The (001) surface of Ca6MgAl (space group I4/mmm, no. 139) (top layer 2 Ca, then MgAl) was studied in DFT (r2SCAN), where its vacuum work function equals 2.90 eV. Within DFT (r2SCAN), the (101) surface of NbReSi (space group Ima2, no. 46) (top layer ReSi, then NbRe) is found to have a vacuum work function of 4.72 eV. The (101) surface of LaAuSb2 (space group P4/nmm, no. 129) (top layer Sb, then AuSb) was studied in r²SCAN+rVV10, where its vacuum work function equals 4.29 eV. The (010) surface of VMoAs2 (space group Pmc21, no. 26) (top layer As, then Mo) was studied in DFT (r2SCAN), where its vacuum work function equals 4.87 eV. The (0001) surface of Fe3GaGe2 (space group P6/mmm, no. 191) (top layer 2 Ge, then Fe3Ga) was studied in DFT (r2SCAN), where its vacuum work function equals 5.03 eV. The (100) surface of Hf2NbSb (space group P4/mmm) (ending in half a plane of NbSb over 2 Hf) was studied in DFT (r2SCAN), where its vacuum work function equals 4.04 eV. Within DFT (r2SCAN), the (110) surface of BaPd2Si2 (space group Cmcm, no. 63) (top layer 2 Si, then BaPd2) is found to have a vacuum work function of 4.27 eV. Within DFT (r2SCAN), the (01-12) surface of Y2Co3Ni (space group R-3m, no. 166) (top layer Y, then CoNi) is found to have a vacuum work function of 2.74 eV. The (010) surface of Bi3GeS6 (space group Cmc21) (ending in S over 2 Bi (out of 3 Bi) and Ge) was studied in r²SCAN+rVV10, where its vacuum work function equals 3.90 eV. Within DFT (r2SCAN), the (112) surface of Sr2Mn3Bi2O2 (space group I4/mmm, no. 139) (top layer half a layer of Mn, then Sr) is found to have a vacuum work function of 3.15 eV. The (111) surface of Ni2MnAl (space group Fm-3m, no. 225) (top layer half a layer of Mn, then Ni) was studied in DFT (r2SCAN), where its vacuum work function equals 3.90 eV. The (131) surface of SrAuSn2 (space group Cmcm, no. 63) (top layer Au, then Sn) was studied in DFT (r2SCAN), where its vacuum work function equals 3.72 eV. The (01-11) surface of CaCu2F9 (space group P321) (ending in half a plane of F over F and 3 F) was studied in DFT (r2SCAN) (remark: The work function lies outside the usual range, so it may be wrong; The electron affinity lies outside the usual range, so it may be wrong), where its vacuum work function equals 9.20 eV. Within DFT (r2SCAN), the (100) surface of Gd2Ir3Al9 (space group Cmcm, no. 63) (top layer GdIrAl2, then Al) is found to have a vacuum work function of 4.14 eV. The (100) surface of Ru2CrSn (space group Fm-3m, no. 225) (top layer 2 Ru, then CrSn) was studied in DFT (r2SCAN), where its vacuum work function equals 3.90 eV. The (110) surface of TmNi4In (space group F-43m, no. 216) (top layer TmNi2In, then 2 Ni) was studied in DFT (r2SCAN), where its vacuum work function equals 3.77 eV.